With DFT-r2SCAN, we obtain for SnPbGe<sub>2</sub>Se<sub>4</sub> [P4/mmm] a volume of 25.6 Å³ per atom.

Calculations on ordered Cd<sub>0.25</sub>Hg<sub>0.75</sub>I<sub>1.25</sub>Br<sub>0.75</sub> [Pmm2] with DFT (LDA) (remark: doubtful) yield a direction-averaged hole mass m<sub>h</sub> (harmonic mean) of 0.469 m₀.